First-principles data

| crystal | case | theory | remark | O 1s chemical shift in binding energy, referenced to the average of all O sites in the defect-free film [eV] |
|---|---|---|---|---|
| a-InGaZnO₄ obtained at a quenching rate of 270 K ps⁻¹ | O atom (of a hydroxyl; neighbours Zn at 1.95 Å (which has 4 O), Zn at 2.24 Å (5 O), In at 2.25 Å (6 O); H at 0.967 Å; 0.97 Å from the defect) at interstitial H (charge -1; as a hydroxyl; nearest metals Zn at 2.4 Å, Zn at 2.4 Å, In at 2.5 Å, Ga at 2.6 Å and In at 2.6 Å) | r²SCAN ΔSCF | a learned potential made the glass; metals trap two of the electrons, and in HSE06 such forms are almost never as stable as charge +1; without the cell's charged background, about 0.2 eV higher per unit of positive charge | 0.98 |